Relaxed structures from a DFT study of these cases:
- an N vacancy with added H near the interface of SiO2 on the polar faces of Al0.25Ga0.75N
- an N vacancy near the interface of SiO2 on the polar faces of Al0.25Ga0.75N

They can include metastable forms and reference structures, such as a clean host or a free molecule. Learned potentials proposed many of the starting structures, and made any amorphous part.

A periodic cell (Al20Ga59H7N74O73Si33), relaxed in r2SCAN:
266
Lattice="11.4786 0 0 -0.4415 11.4701 0 0.8757 -0.6175 24.9292" pbc="T T T"
N 2.27 8.82 0.416
N 8.464 7.167 0.489
N 4.587 11.04 0.563
N 9.368 4.138 0.661
N 6.213 4.872 0.722
N 3.265 5.695 0.694
N 0.127 6.426 0.674
N 5.396 7.905 0.664
N 1.844 0.393 0.834
N 7.189 1.881 0.844
N 1.001 3.372 0.824
N 10.726 9.544 0.815
N 7.746 10.299 0.812
N 10.34 1.118 0.912
N 4.1 2.676 0.933
Ga 7.997 5.386 1.238
Ga 1.889 7.008 1.238
Ga 10.264 7.693 1.213
Ga 4.062 9.273 1.19
Ga 6.756 0.063 1.328
Ga 3.708 0.827 1.289
Ga 11.121 4.678 1.312
Ga 7.183 8.494 1.294
Al 1.022 10.044 1.258
Al 0.561 1.635 1.439
Ga 8.974 2.373 1.384
Ga 2.752 3.953 1.406
Al 4.988 6.148 1.357
Al 9.45 10.834 1.403
Ga 5.875 3.148 1.48
N 7.99 5.421 3.224
N 1.935 6.985 3.228
N 10.236 7.696 3.188
N 7.116 8.46 3.236
N 4.066 9.199 3.194
N 1.063 9.961 3.175
N 6.73 0.066 3.277
N 3.685 0.831 3.261
N 0.589 1.623 3.302
N 8.926 2.383 3.326
N 2.769 3.971 3.338
N 11.129 4.665 3.258
N 4.967 6.189 3.259
N 9.401 10.772 3.276
N 5.865 3.18 3.391
Ga 0.126 6.455 3.847
Al 5.38 7.96 3.844
Ga 10.739 9.479 3.83
Ga 1.912 0.306 3.86
Ga 10.279 1.104 3.896
Ga 4.08 2.628 3.934
Ga 0.995 3.417 3.929
Ga 9.351 4.185 3.902
Al 6.275 4.944 3.911
Al 3.221 5.718 3.892
Ga 8.472 7.195 3.863
Al 2.341 8.732 3.854
Ga 7.616 10.251 3.885
Ga 4.527 10.995 3.894
Ga 7.162 1.852 3.952
N 1.894 0.315 5.807
N 10.26 1.094 5.827
N 9.394 4.187 5.849
N 6.272 4.929 5.81
N 3.183 5.716 5.797
N 0.141 6.421 5.82
N 8.469 7.21 5.812
N 5.362 7.991 5.754
N 2.356 8.703 5.781
N 10.719 9.483 5.777
N 7.565 10.28 5.837
N 7.132 1.811 5.89
N 4.066 2.615 5.874
N 0.955 3.427 5.859
N 4.542 10.976 5.861
Ga 0.56 1.604 6.429
Ga 8.921 2.375 6.435
Al 11.133 4.671 6.433
Al 1.881 6.947 6.399
Ga 10.25 7.704 6.412
Al 4.091 9.222 6.425
Ga 1.005 9.998 6.413
Ga 9.371 10.76 6.396
Al 6.707 0.055 6.453
Ga 3.657 0.814 6.484
Ga 5.833 3.148 6.515
Ga 2.744 3.919 6.471
Ga 8.028 5.43 6.494
Ga 4.958 6.209 6.485
Ga 7.126 8.473 6.461
N 6.69 0.061 8.346
N 11.121 4.646 8.319
N 1.881 6.921 8.303
N 4.124 9.191 8.344
N 9.359 10.752 8.326
N 3.63 0.839 8.45
N 0.578 1.568 8.359
N 8.903 2.363 8.358
N 2.775 3.865 8.417
N 7.976 5.405 8.447
N 10.209 7.718 8.353
N 7.08 8.439 8.421
N 0.997 10.05 8.376
N 5.794 3.173 8.487
N 5.004 6.198 8.473
Ga 10.245 1.081 8.92
Ga 0.068 6.439 8.919
Ga 2.327 8.723 8.876
Al 1.88 0.353 8.989
Ga 7.146 1.834 9.018
Ga 0.973 3.371 9.009
Ga 9.356 4.14 9.009
Ga 3.225 5.647 9.043
Ga 10.672 9.493 8.964
Ga 7.584 10.247 8.961
Ga 4.513 10.993 9.016
Al 4.048 2.606 9.074
Al 6.267 4.919 9.126
Ga 8.453 7.198 9.075
Al 5.374 7.954 9.115
N 10.188 1.108 10.828
N 11.581 6.48 10.842
N 2.291 8.704 10.835
N 1.773 0.352 10.854
N 4.02 2.655 10.934
N 0.927 3.303 10.946
N 9.368 4.081 10.935
N 7.63 10.234 10.861
N 7.172 1.806 10.969
N 3.15 5.723 11.031
N 8.476 7.195 11.021
N 10.674 9.507 10.951
O 4.619 10.772 10.955
N 6.283 4.911 11.095
N 5.313 7.984 11.073
Al 1.818 6.957 11.206
Ga 0.987 10.041 11.221
Ga 9.354 10.809 11.44
Al 0.448 1.534 11.462
Al 8.93 2.34 11.506
Ga 5.776 3.061 11.464
Ga 11.15 4.661 11.504
Ga 7.153 8.489 11.62
Ga 6.794 0.01 11.747
Ga 2.682 3.872 11.673
Ga 8.118 5.387 11.694
Ga 10.255 7.709 11.7
Al 3.946 9.201 11.663
Ga 4.931 6.183 11.819
Ga 3.438 0.928 12.161
O 11.581 1.111 13.112
H 2.571 3.928 13.194
O 11.36 5.177 13.231
H 10.44 7.878 13.213
O 3.128 9.169 13.23
O 9.064 2.135 13.251
O 5.891 2.256 13.338
H 6.867 2.186 13.431
O 8.68 5.33 13.426
O 7.315 8.978 13.397
O 8.982 11.092 13.592
O 4.974 6.17 13.668
Si 7.337 10.544 13.762
Si 10.183 1.148 13.903
Si 10.091 5.287 14.206
Si 3.23 9.27 14.847
Si 5.37 2.574 14.923
O 3.83 2.966 14.968
Si 4.365 6.401 15.148
O 4.191 10.55 15.061
O 6.455 3.733 15.151
O 10.213 4.027 15.219
O 10.188 6.579 15.223
O 3.027 5.44 15.29
O 6.827 10.836 15.273
O 10.613 1.504 15.427
O 3.897 7.922 15.382
O 1.248 3.306 15.645
O 1.869 9.447 15.741
Si 2.75 3.914 15.767
Si 5.816 -0.291 15.934
O 5.675 1.322 15.865
Si 11.156 2.968 15.961
O 7.985 5.571 16.169
Si 7.351 4.096 16.429
O 5.359 6.217 16.447
Si 9.131 6.716 16.422
O 8.704 8.291 16.578
O 10.95 9.718 16.703
O 8.362 2.917 16.855
Si 1.016 9.388 17.129
O 3.189 3.859 17.309
Si 9.511 9.434 17.414
O 5.205 10.629 17.425
O 10.844 3.028 17.565
O 6.296 4.151 17.662
O 8.593 10.753 17.707
Si 5.812 5.676 17.923
O 9.7 6.309 17.886
O 1.085 7.95 17.926
Si 9.33 2.934 18.173
O 1.558 10.536 18.171
Si 3.241 4.634 18.72
O 7.12 6.313 18.699
O 1.93 5.565 18.88
O 4.515 5.639 18.87
O 9.912 8.913 18.899
Si 5.533 -0.407 18.985
O 9.149 1.58 19.017
Si 8.66 5.813 19.037
Si 8.589 0.069 19.089
O 4.565 0.894 19.101
O 8.88 4.197 19.103
Si 1.483 7.076 19.256
O 7.015 0.088 19.355
Si 1.782 -0.377 19.693
O 3.42 3.423 19.754
O 4.588 9.745 19.807
O 2.163 1.178 19.902
O 2.738 7.83 19.942
Si 3.638 1.856 20.043
O 11.285 10.876 20.11
Si 10.072 9.829 20.229
O 11.75 6.854 20.337
O 9.094 6.488 20.427
O 8.764 10.753 20.369
Si 3.371 9.117 20.692
O 2.242 10.273 20.753
Si 10.386 7.129 21.157
O 10.277 8.729 21.374
O 4.366 1.907 21.478
O 5.752 -0.275 22.081
O 3.668 8.651 22.227
Si 5.239 1.153 22.586
O 10.241 6.482 22.675
O 6.159 8.615 23.14
O 5.334 4.151 23.216
O 1.562 7.294 23.198
O 8.773 4.098 23.344
O 11.492 4.213 23.267
O 2.738 4.696 23.309
O 6.448 1.914 23.359
O 10.155 1.89 23.361
O 7.421 6.243 23.375
O 8.176 -0.577 23.54
O 1.52 0.864 23.465
O 4.689 6.579 23.507
O 8.743 8.32 23.509
Si 2.694 8.371 23.516
Ga 5.992 10.349 23.513
Ga 1.164 5.556 23.649
O 1.998 9.855 23.62
O 10.314 10.344 23.61
O 4.098 0.667 23.711
Ga 7.012 3.701 23.706
Si 8.976 6.74 23.678
Si 10.19 3.437 23.772
Si 4.19 5.054 23.82
Si 6.155 7.21 23.813
Ga 11.257 0.585 23.863
Si 2.693 -0.065 24.003
Si 8.839 9.843 23.971
H 8.023 1.237 24.748
H 1.905 2.743 24.728
H 11.547 9.015 24.722
H 5.064 2.106 24.85

A periodic cell (Al20Ga59H7N74O73Si33), relaxed in r2SCAN:
266
Lattice="11.4786 0 0 -0.4415 11.4701 0 0.8757 -0.6175 24.9292" pbc="T T T"
N 2.272 8.816 0.424
N 8.463 7.158 0.494
N 4.589 11.035 0.567
N 9.368 4.133 0.666
N 6.213 4.868 0.729
N 3.267 5.692 0.698
N 0.127 6.423 0.677
N 5.396 7.902 0.668
N 1.844 0.389 0.843
N 7.189 1.877 0.849
N 1.002 3.369 0.826
N 10.723 9.537 0.823
N 7.746 10.296 0.823
N 10.339 1.113 0.915
N 4.101 2.671 0.935
Ga 7.997 5.381 1.244
Ga 1.89 7.004 1.24
Ga 10.261 7.686 1.217
Ga 4.064 9.269 1.196
Ga 6.756 0.059 1.333
Ga 3.71 0.823 1.288
Ga 11.121 4.674 1.312
Ga 7.183 8.49 1.299
Al 1.02 10.04 1.258
Al 0.561 1.632 1.44
Ga 8.974 2.369 1.387
Ga 2.754 3.949 1.404
Al 4.989 6.145 1.362
Al 9.45 10.83 1.408
Ga 5.876 3.143 1.484
N 7.991 5.418 3.231
N 1.937 6.979 3.231
N 10.234 7.69 3.193
N 7.118 8.456 3.245
N 4.071 9.194 3.201
N 1.064 9.954 3.176
N 6.733 0.061 3.283
N 3.69 0.826 3.261
N 0.59 1.619 3.303
N 8.926 2.379 3.33
N 2.774 3.966 3.337
N 11.13 4.661 3.259
N 4.971 6.186 3.266
N 9.4 10.768 3.282
N 5.868 3.175 3.395
Ga 0.127 6.45 3.847
Ga 10.739 9.474 3.828
Ga 1.916 0.302 3.854
Ga 10.28 1.1 3.896
Ga 4.084 2.622 3.934
Ga 0.998 3.414 3.923
Ga 9.352 4.181 3.905
Al 6.277 4.938 3.916
Al 3.225 5.712 3.892
Ga 8.471 7.191 3.872
Al 5.383 7.955 3.853
Al 2.345 8.727 3.853
Ga 7.617 10.246 3.893
Ga 4.532 10.991 3.899
Ga 7.163 1.845 3.958
N 1.901 0.311 5.799
N 10.262 1.089 5.828
N 6.276 4.922 5.815
N 3.191 5.709 5.797
N 0.144 6.416 5.822
N 8.469 7.207 5.828
N 5.368 7.987 5.771
N 2.362 8.698 5.778
N 10.717 9.479 5.774
N 7.134 1.802 5.897
N 4.072 2.609 5.873
N 0.959 3.426 5.851
N 9.395 4.184 5.852
N 7.568 10.274 5.852
N 4.551 10.971 5.866
Ga 0.566 1.602 6.414
Ga 8.921 2.371 6.438
Al 11.137 4.662 6.43
Al 1.888 6.94 6.393
Ga 10.256 7.701 6.409
Al 4.092 9.223 6.428
Ga 1.006 9.994 6.396
Ga 9.375 10.758 6.401
Al 6.712 0.05 6.471
Ga 3.664 0.808 6.483
Ga 5.838 3.139 6.523
Ga 2.748 3.909 6.467
Ga 8.028 5.421 6.501
Ga 4.964 6.199 6.489
Ga 7.129 8.472 6.478
N 0.588 1.57 8.337
N 11.127 4.635 8.316
N 1.892 6.913 8.297
N 4.121 9.194 8.349
N 0.994 10.042 8.348
N 9.365 10.753 8.335
N 6.701 0.052 8.373
N 3.64 0.828 8.444
N 8.905 2.362 8.358
N 2.782 3.853 8.409
N 10.22 7.714 8.355
N 5.805 3.164 8.489
N 7.975 5.401 8.46
N 5.012 6.192 8.485
N 7.083 8.44 8.464
Ga 10.261 1.094 8.906
Ga 0.081 6.426 8.897
Ga 2.315 8.724 8.859
Al 1.883 0.344 8.967
Ga 7.153 1.834 9.05
Ga 0.985 3.359 9.008
Ga 9.361 4.134 9.01
Ga 3.229 5.627 9.032
Ga 10.684 9.495 8.96
Ga 7.598 10.253 8.989
Ga 4.519 10.996 9.043
Al 4.061 2.594 9.082
Ga 8.467 7.187 9.058
Al 5.358 7.955 9.096
Al 6.267 4.898 9.152
N 1.751 0.337 10.799
N 10.223 1.159 10.809
N 0.146 6.44 10.819
N 2.232 8.703 10.81
N 4.036 2.652 10.92
N 9.374 4.088 10.932
N 7.7 10.28 10.906
N 7.204 1.798 10.989
N 0.939 3.293 10.95
N 3.147 5.69 11.018
N 8.583 7.14 11.015
N 10.667 9.497 10.96
O 4.649 10.751 10.992
N 6.286 4.9 11.122
N 5.077 7.94 11.07
Al 1.846 6.94 11.186
Ga 0.97 10.067 11.235
Ga 9.445 10.899 11.444
Al 0.49 1.521 11.461
Al 8.948 2.354 11.531
Ga 11.159 4.632 11.51
Ga 5.786 3.013 11.597
H 5.829 8.353 11.622
Ga 2.697 3.84 11.668
Ga 8.112 5.346 11.719
Ga 10.408 7.654 11.696
Al 3.794 9.277 11.674
Ga 6.799 0.069 11.844
Ga 4.888 6.095 11.845
Ga 7.792 8.615 11.773
Ga 3.481 1.016 12.271
O 11.645 0.953 13.084
O 5.589 2.141 13.224
O 9.264 2.202 13.236
H 2.611 3.919 13.192
O 11.368 5.21 13.218
H 10.467 7.887 13.212
O 2.983 9.225 13.232
O 8.698 5.367 13.43
O 7.422 8.998 13.482
O 9.433 -0.338 13.642
O 4.956 6.203 13.672
Si 7.364 10.599 13.831
Si 10.276 1.149 13.911
Si 10.108 5.299 14.212
Si 5.384 2.541 14.764
Si 3.179 9.314 14.848
O 3.856 2.991 15.035
O 6.499 3.698 14.996
O 4.198 10.557 14.996
O 10.242 4.047 15.224
Si 4.334 6.427 15.151
O 10.19 6.599 15.218
O 3.021 5.453 15.319
O 3.839 7.947 15.333
O 6.813 10.801 15.328
O 10.709 1.516 15.424
O 1.267 3.333 15.655
O 5.689 1.341 15.806
Si 2.778 3.918 15.802
O 1.86 9.514 15.787
Si 5.78 -0.256 15.917
Si 11.186 2.994 15.974
O 7.966 5.573 16.114
Si 7.325 4.081 16.313
O 5.344 6.288 16.437
Si 9.11 6.707 16.405
O 8.687 8.283 16.575
O 10.928 9.724 16.7
O 8.355 2.935 16.802
Si 0.99 9.42 17.16
O 3.146 3.869 17.36
Si 9.489 9.43 17.407
O 5.095 10.667 17.402
O 6.249 4.148 17.533
O 10.83 3.042 17.567
O 8.561 10.741 17.684
Si 5.799 5.664 17.878
O 9.678 6.288 17.866
O 1.075 7.974 17.939
Si 9.298 2.938 18.133
O 1.5 10.565 18.218
O 7.104 6.281 18.669
Si 3.227 4.651 18.755
O 1.927 5.597 18.922
O 4.525 5.628 18.86
O 9.901 8.927 18.896
Si 5.477 -0.373 18.965
O 9.116 1.576 18.966
Si 8.639 5.791 19.016
Si 8.547 0.073 19.051
O 4.519 0.93 19.118
O 8.844 4.177 19.088
O 6.972 0.102 19.303
Si 1.467 7.106 19.275
Si 1.739 -0.352 19.742
O 3.39 3.453 19.809
O 4.551 9.782 19.805
O 2.122 1.204 19.949
O 2.715 7.864 19.965
Si 3.6 1.881 20.076
Si 10.025 9.841 20.233
O 11.247 10.884 20.174
O 11.723 6.893 20.344
O 8.712 10.763 20.341
O 9.072 6.469 20.407
Si 3.351 9.151 20.707
O 2.218 10.303 20.792
Si 10.344 7.134 21.147
O 10.191 8.729 21.374
O 4.343 1.91 21.506
O 5.764 -0.268 22.078
O 3.667 8.678 22.239
Si 5.234 1.15 22.593
O 10.219 6.48 22.665
O 6.157 8.613 23.142
O 5.338 4.161 23.215
O 1.571 7.286 23.199
O 11.487 4.216 23.271
O 2.738 4.686 23.318
O 6.438 1.915 23.372
O 10.157 1.887 23.366
O 8.772 4.096 23.352
O 7.412 6.236 23.38
O 8.178 -0.581 23.547
O 1.521 0.859 23.472
O 4.679 6.584 23.512
O 8.73 8.312 23.535
Si 2.695 8.368 23.523
Ga 5.993 10.348 23.511
Ga 1.166 5.552 23.65
O 1.979 9.843 23.644
O 10.313 10.335 23.619
O 4.103 0.639 23.72
Ga 7.01 3.701 23.711
Si 8.968 6.731 23.683
Si 10.19 3.434 23.776
Si 4.189 5.054 23.823
Si 6.149 7.209 23.817
Ga 11.256 0.578 23.864
Si 2.69 -0.075 24.011
Si 8.837 9.837 23.981
H 1.906 2.74 24.729
H 11.544 9.01 24.73
H 8.023 1.232 24.753
H 5.072 2.101 24.852

A periodic cell (Al20Ga59H7N74O73Si33, charge -2), relaxed in r2SCAN:
266
Lattice="11.4786 0 0 -0.4415 11.4701 0 0.8757 -0.6175 24.9292" pbc="T T T"
N 2.261 8.861 0.4
N 8.455 7.207 0.493
N 4.587 11.077 0.54
N 9.36 4.18 0.638
N 5.393 7.95 0.646
N 6.207 4.917 0.698
N 3.26 5.739 0.674
N 0.117 6.467 0.658
N 1.834 0.434 0.815
N 7.185 1.925 0.816
N 0.992 3.417 0.797
N 10.714 9.585 0.796
N 7.748 10.344 0.791
N 10.333 1.154 0.88
N 4.092 2.723 0.901
Ga 7.991 5.425 1.242
Ga 1.88 7.049 1.233
Ga 10.258 7.736 1.218
Ga 4.057 9.314 1.185
Al 1.009 10.084 1.248
Ga 6.756 0.108 1.315
Ga 3.704 0.872 1.267
Ga 11.111 4.721 1.308
Al 4.983 6.194 1.348
Ga 7.178 8.542 1.298
Al 0.551 1.682 1.419
Ga 8.97 2.415 1.37
Ga 2.743 3.999 1.39
Al 9.446 10.877 1.402
Ga 5.87 3.193 1.46
N 1.054 10.003 3.146
N 3.679 0.886 3.225
N 11.122 4.718 3.242
N 7.987 5.473 3.213
N 4.964 6.242 3.241
N 1.93 7.036 3.205
N 10.229 7.745 3.178
N 7.111 8.512 3.227
N 4.062 9.247 3.167
N 6.73 0.118 3.25
N 0.575 1.68 3.27
N 8.925 2.436 3.301
N 2.761 4.031 3.31
N 9.396 10.822 3.262
N 5.867 3.238 3.36
Ga 1.897 0.354 3.828
Al 2.337 8.784 3.846
Ga 10.732 9.529 3.838
Ga 10.272 1.153 3.897
Ga 7.161 1.905 3.939
Ga 4.078 2.69 3.907
Ga 0.989 3.468 3.92
Ga 9.348 4.235 3.908
Al 6.271 5 3.91
Al 3.217 5.776 3.888
Ga 0.123 6.507 3.855
Ga 8.467 7.248 3.876
Al 5.375 8.013 3.85
Ga 7.612 10.304 3.893
Ga 4.524 11.047 3.877
N 1.866 0.362 5.744
N 5.359 8.053 5.748
N 2.358 8.762 5.748
N 10.25 1.146 5.814
N 4.07 2.699 5.823
N 0.953 3.483 5.839
N 9.395 4.244 5.843
N 6.272 4.997 5.797
N 3.185 5.787 5.779
N 0.146 6.478 5.808
N 8.465 7.269 5.813
N 10.71 9.536 5.765
N 7.558 10.337 5.828
N 4.536 11.039 5.815
N 7.133 1.871 5.859
Al 6.692 0.118 6.447
Ga 3.628 0.884 6.408
Ga 0.557 1.652 6.419
Ga 8.917 2.427 6.448
Al 11.138 4.73 6.442
Al 1.887 7.021 6.416
Ga 10.252 7.76 6.433
Al 4.083 9.294 6.44
Ga 1.008 10.045 6.412
Ga 9.366 10.811 6.423
Ga 5.843 3.209 6.497
Ga 2.743 3.992 6.456
Ga 8.025 5.488 6.511
Ga 4.956 6.276 6.508
Ga 7.117 8.536 6.484
N 6.68 0.143 8.313
N 3.548 0.969 8.291
N 0.561 1.62 8.333
N 11.135 4.702 8.316
N 1.89 7.002 8.297
N 4.129 9.275 8.324
N 1.003 10.096 8.331
N 9.353 10.803 8.34
N 8.9 2.424 8.36
N 5.817 3.239 8.449
N 2.777 3.962 8.389
N 10.222 7.764 8.353
N 7.077 8.508 8.435
N 7.978 5.463 8.454
N 5.01 6.267 8.49
Ga 10.249 1.141 8.92
Al 4.057 2.684 8.949
Ga 0.1 6.505 8.943
Al 1.855 0.375 8.961
Ga 0.99 3.413 9.002
Ga 9.371 4.199 9.017
Ga 2.339 8.822 8.99
Ga 10.726 9.544 9.015
Ga 7.545 10.334 8.976
Ga 7.146 1.88 9.052
Al 6.268 4.969 9.15
Ga 3.213 5.737 9.07
Ga 8.463 7.266 9.089
Al 5.351 8.048 9.142
Ga 4.464 11.123 9.073
N 1.896 0.423 10.817
N 10.269 1.156 10.828
N 4.084 2.615 10.814
N 0.964 3.348 10.932
N 9.412 4.14 10.934
N 0.139 6.523 10.86
N 2.379 8.692 10.863
N 10.665 9.538 10.919
N 7.56 10.352 10.891
Ga 3.785 0.666 11.022
N 7.258 1.887 11.001
N 8.469 7.238 11.023
N 6.285 4.921 11.12
N 3.168 5.707 11.066
N 5.342 8.049 11.11
Al 1.858 7.012 11.284
Ga 9.384 10.827 11.291
Al 0.57 1.554 11.467
Al 9.023 2.402 11.545
Ga 11.201 4.716 11.492
Ga 5.803 3.05 11.58
Ga 2.738 3.819 11.641
Ga 7.175 8.568 11.633
Ga 8.136 5.428 11.694
Ga 10.278 7.795 11.682
Ga 4.95 6.205 11.842
Al 3.876 9.046 11.86
Ga 7.008 0.234 12.018
Ga 0.959 10.113 12.098
O 4.336 10.81 12.295
O 11.696 1.162 13.124
O 5.505 2.084 13.161
H 2.748 3.762 13.166
O 11.412 5.139 13.249
H 10.383 7.821 13.209
O 9.227 2.143 13.259
H 4.216 10.884 13.272
O 8.714 5.302 13.422
O 3.172 8.536 13.399
O 7.444 9.021 13.404
O 5.038 6.197 13.713
O 9.096 11.105 13.84
Si 10.307 1.141 13.93
Si 7.5 10.554 13.888
Si 10.126 5.249 14.194
Si 5.353 2.427 14.714
Si 3.226 8.993 14.937
O 4.137 10.37 14.935
O 3.845 2.89 15.047
O 6.5 3.533 15.034
O 10.245 4.009 15.242
Si 4.435 6.33 15.201
O 10.192 6.53 15.236
O 3.083 5.391 15.303
O 6.791 10.643 15.358
O 10.732 1.49 15.463
O 5.619 1.166 15.696
O 1.279 3.327 15.671
O 4.007 7.819 15.691
Si 2.8 3.868 15.783
O 1.882 9.271 15.817
Si 5.301 11.049 15.857
Si 11.204 2.964 15.976
O 7.992 5.415 16.152
Si 7.344 3.924 16.334
Si 9.111 6.58 16.413
O 5.446 6.028 16.456
O 8.647 8.146 16.6
O 10.921 9.57 16.686
O 8.397 2.793 16.812
Si 0.979 9.283 17.154
O 3.186 3.814 17.343
Si 9.476 9.302 17.383
O 4.994 10.562 17.359
O 10.869 2.997 17.585
O 6.32 3.962 17.611
O 8.578 10.636 17.65
Si 5.855 5.481 17.924
O 9.701 6.179 17.878
O 1.055 7.885 18.011
Si 9.345 2.831 18.136
O 1.477 10.48 18.166
Si 3.241 4.571 18.745
O 7.14 6.131 18.723
Si 5.452 -0.443 18.909
O 1.95 5.521 18.926
O 4.568 5.499 18.895
O 9.877 8.816 18.884
Si 8.546 -0.027 19.001
O 9.164 1.459 18.96
Si 8.686 5.668 19.037
O 4.512 0.87 19.085
O 8.89 4.055 19.115
O 6.962 0.025 19.194
Si 1.496 7.017 19.316
Si 1.704 -0.443 19.688
O 3.33 3.363 19.791
O 4.537 9.743 19.802
O 2.111 1.102 19.923
Si 3.579 1.801 20.047
O 2.768 7.758 19.985
O 11.201 10.825 20.101
Si 10.001 9.757 20.198
O 8.666 10.648 20.308
O 9.129 6.358 20.424
O 11.773 6.798 20.408
Si 3.345 9.09 20.696
O 2.156 10.185 20.736
Si 10.374 7.069 21.163
O 10.219 8.668 21.35
O 4.332 1.872 21.467
O 5.772 -0.262 22.06
O 3.666 8.686 22.242
Si 5.24 1.156 22.569
O 10.228 6.481 22.701
O 6.171 8.64 23.108
O 5.321 4.177 23.198
O 11.491 4.237 23.245
O 1.552 7.328 23.188
O 6.44 1.944 23.325
O 10.162 1.922 23.336
O 8.762 4.107 23.314
O 2.733 4.741 23.29
O 1.524 0.899 23.435
O 7.422 6.274 23.37
O 8.179 -0.547 23.514
O 4.697 6.609 23.485
Si 2.677 8.407 23.521
O 8.745 8.353 23.506
Ga 5.997 10.369 23.505
Ga 1.153 5.589 23.642
O 1.973 9.888 23.605
O 10.312 10.378 23.556
O 4.107 0.663 23.699
Ga 7.002 3.733 23.693
Si 8.969 6.777 23.693
Ga 11.259 0.615 23.841
Si 10.185 3.468 23.754
Si 4.186 5.091 23.807
Si 6.156 7.245 23.803
Si 2.685 -0.036 23.99
Si 8.844 9.88 23.955
H 8.025 1.277 24.721
H 1.893 2.796 24.702
H 11.532 9.053 24.704
H 5.053 2.158 24.818
